DFT results

dissociation of adsorbed N₂H₄ into 2 adsorbed NH₂ on Mo(110) at a Cl precoverage of 8.9 nm⁻², supercell area of 1.12 nm² by RPBE//rev-vdW-DF2 (remark: the layer rearranges into a higher form than its reference, and a lower one may exist) → activation barrier for the back reaction starting from separately adsorbed products 2.47 eV, ETS(covered) − ETS(clean), both relative to the gas phase 2.21 eV